orthorhombic Hf3SnO8 (space group Amm2) | MACE-MPA-0 (machine-learned potential) | formation energy from the elements: -3.16 eV/atom